Simulation summary

formula; space group; system; method; specific surface energy [J m-2]
Na2W3S4 (10-11) surface; R-3, rhombohedral; -; DFT-r2SCAN; 0.45
Ti3Ta2Ir3O; P63/mcm; (10-10) surface; DFT-PBEsol; 2.26